DFT results

| crystal | space group | case | expt. | functional | remark | result |
|---|---|---|---|---|---|---|
| Hf2SSe2Te | Pm | sheet, 2 layers | - | PBE+D3(BJ) | - | cleavage energy Ecl 0.42 J m-2 |
| wolframite-type magnesium tungstate | - | (001)-oriented surface, 5.0 Å film | - | GGA-PBE | - | E_vac − E_CBM 3.37 eV |
| rhombohedral Sn4Se7S | R3m, #160 | - | - | HSE06@PBE | - | theoretical bandgap energy 0.96 eV |
| monoclinic Pt2SSe2Te | Cm, #8 | chlorine-for-sulfur substitution, 1 in 6 | - | r²SCAN | - | DOS near EF (about ±0.4 eV) 0.271 states/eV per atom |
| trigonal Mo2SSe3 | P3m1, #156 | iron-for-molybdenum substitution (next to 6 Se), 1 in 8 | - | PBE0 | - | maximum site-projected spin moment 3.052 μB |
| rhombohedral thallium arsenic selenide (Tl3AsSe3) | R3m, #160 | titanium-for-thallium substitution, 1 in 12 | - | GGA-PBE | doubtful: the moment doesn't fit the electron count, so bands are partly filled on this k-mesh | total magnetization of the cell 0.750 μB; maximum site-projected spin moment 0.288 μB |
| cubic tungsten (W) | Im-3m, #229 | (111)-oriented surface, 5.5 Å film | W (Im-3m): mean surface energy 2.9 J/m² (crystal-vapour) | r²SCAN | - | specific surface energy 3.84 J m-2 |
| monoclinic yttrium tantalate (YTaO4) | P21/c, #14 | (001)-oriented surface, 7.5 Å film | - | GGA-PBE | - | IP 6.09 eV |
| trigonal TaSi2C3 | P3m1, #156 | - | - | PET-OMat-S (machine-learned potential) | - | enthalpy of formation -0.02 eV/atom |
| spinel magnesium cobaltite | - | neutral cobalt vacancy defect, 28-atom cell, from the pure elements | - | GGA-PBEsol | doubtful: it includes the strain energy of another functional's geometry | ΔEf 3.22 eV |
| monoclinic magnesium cadmium iodide (MgCdI4) | C2/m, #12 | 2D form, 1 layer | - | PBE0@PBE | - | theoretical minimum direct band gap 4.215 eV |
| MgCdTe2 | P3m1 | (11-20) surface, 6.8 Å film | - | HSE06@PBE | - | theoretical minimum direct band gap 2.990 eV |
| sulvanite-type copper tantalum selenide | - | - | - | GGA-PBE | - | V/N 23.6 A^3/atom |
| orthorhombic platinum palladium silicide (Pt3PdSi2) | C222, #21 | arsenic-for-silicon substitution, 12.5% As | - | GGA-PBE | - | lattice constant a 5.612 Å; b-axis lattice constant 6.094 Å; lattice constant c 5.609 Å; mean dopant–neighbour distance over the 8 closest atoms 2.558 Å; relative change in volume per atom 1.431 % |
| trigonal WMoS2Se2 | P3m1, #156 | neutral molybdenum vacancy defect (next to 6 Se), 36-atom cell, from the pure elements | - | PET-OMat-S+D3(BJ) (machine-learned potential) | - | ΔEf 4.67 eV |
| red lead (Pb3O4) | - | - | band gap 2.14 eV (red lead) | HSE06@PBE | - | theoretical widest gap in the density of states around EF 2.021 eV; theoretical energy gap between occupied and unoccupied states 2.021 eV |
| hexagonal zirconium nitride (ZrN) | P63/mmc, #194 | (10-10)-oriented surface, 8.2 Å film | - | GGA-PBE | - | DOS near EF (about ±0.2 eV) 0.381 states/eV per atom |
| monoclinic tantalum molybdenum carbide (Ta5MoC6) | C2/m, #12 | (100)-oriented surface, 14.1 Å film | - | PET-OMat-S (machine-learned potential) | - | specific surface energy 2.73 J m-2 |
| cubic Ga4SbAs3 | P-43m, #215 | - | - | GGA-PBEsol | - | V/N 24.1 A^3/atom |
| Na5Cd2As3 | I4/mmm | - | - | GGA-PBEsol | - | DOS near EF (about ±0.4 eV) 0.110 states/eV per atom |
| rhombohedral gallium aluminum arsenide (Ga3AlAs4) | R3m, #160 | (11-20)-oriented surface, 4.0 Å film | - | GGA-PBEsol | - | nearest-neighbor distance averaged over all atoms 2.394 Å; vertical distance between the film's topmost and bottommost nuclei 2.515 Å; closest atom–atom distance 2.390 Å |
| InGaO3 | R-3 | (0001) surface, 4.7 Å film | - | LDA | - | nearest-neighbor distance averaged over all atoms 1.975 Å; vertical distance between the film's topmost and bottommost nuclei 3.024 Å; closest atom–atom distance 1.971 Å |
| orthorhombic titanium orthosilicate (TiSiO4) | Pmc21, #26 | - | - | HSE | - | theoretical bandgap energy 5.48 eV |
| orthorhombic Ti2TaAl3 intermetallic | Pmmm, #47 | - | - | RPBE | - | DOS near EF (about ±0.2 eV) 0.628 states/eV per atom |
| CaGaGeH | P3m1 | (11-20) surface, 4.2 Å film | - | revPBE | - | IP 3.94 eV |
| monoclinic sodium bismuth oxide (Na3BiO4) | P2/c, #13 | tin-for-bismuth substitution, 1 in 4 | - | r²SCAN | - | lattice constant a 5.793 Å; b-axis lattice constant 6.693 Å; lattice constant c 5.631 Å; mean dopant–neighbour distance over the 6 closest atoms 2.093 Å; relative change in volume per atom -0.678 % |
| diamond-cubic germanium | - | (110)-oriented surface, 10.2 Å film, hydrogen-capped | - | GGA-PBE | - | E_vac − E_CBM 3.79 eV |
| rhombohedral Al2AsSb | R3m, #160 | (11-20)-oriented surface, 8.5 Å film | - | LAK | - | IP 5.29 eV |
| FeCoB2 | Pmc21 | - | - | GGA-PBEsol | - | V/N 7.6 A^3/atom |
| zincblende aluminum nitride | - | (110)-oriented surface, 4.6 Å film | - | PBE+D3(BJ) | doubtful: it includes the strain energy of another functional's geometry | specific surface energy 2.76 J m-2 |
| triclinic In3Ga3As4Sb2 | P1, #1 | neutral indium-on-gallium antisite (next to 3 As and 1 Sb), 24-atom cell | - | GGA-PBEsol | - | theoretical energy gap between occupied and unoccupied states 0.023 eV |
| B1 magnesium oxide | - | (001)-oriented surface, 8.4 Å film | MgO (Fm-3m): electron affinity 1 eV | rSCAN | - | E_vac − E_CBM 1.32 eV |